r²SCAN gives Zr3Ta8C7 in C2/m an enthalpy of formation of -0.68 eV atom⁻¹.

r²SCAN gives Na₂Ga(SO₄)F₃ in Pbcn a theoretical density of 3.25 g cm⁻³, a decomposition energy ΔE_d (compound minus competing phases) of -3 meV per atom and an E_coh per atom of 4.32 eV atom⁻¹.